Computed values

r2SCAN+rVV10 gives inverse perovskite Ba3OPb a formation energy of -1.65 eV per atom.

DFT (PBE) predicts that the (100) surface of SrPtCd (space group Pnma) has a work function φ of 2.54 eV.

r2SCAN meta-GGA predicts that hexagonal potassium cadmium zinc phosphide (K2CdZnP2) (space group P-6m2, no. 187) has an atomic volume of 26.2 Å³ per atom.

r2SCAN+rVV10, against HSE06's band edges gives interstitial hydrogen in monoclinic niobium vanadium oxide (NbVO5) (space group P2_1/c, no. 14) a donor level of interstitial hydrogen below the conduction-band minimum of 0.06 eV and an energy separation between the deepest defect level and the nearest band edge of 0.06 eV.

PBE hop and exchange barriers with kinetic Monte Carlo predicts that Ag(100) homoepitaxy under +2% strain at 270 K and a deposition rate of 0.5 ML/s has a share of atoms swapped into the seed layer of 0.0 %.

Experimentally, MgB2 (P6/mmm) has a density of 2.55 g/cm³ (AlB2 type, theoretical density) and a cohesive energy of 323.3 kcal/mol (derived from the formation enthalpy). DFT (PBE) predicts that AlB2-type MgB2 (space group P6/mmm) has a crystal density of 2.64 g/cc, a formation energy ΔEcp relative to the most competing phases of -14 meV per atom, a cohesive energy of 4.80 eV per atom and a density of states at the Fermi level of 0.23 per eV per atom.

PBEsol predicts that Si: the Si(001) surface with 4 Ge added, structure 80fc6f has an energy difference ΔE with respect to the starting configuration of -0.31 eV.

r2SCAN meta-GGA gives double perovskite Ca2GdO6Ta a formation energy of -3.42 eV per atom.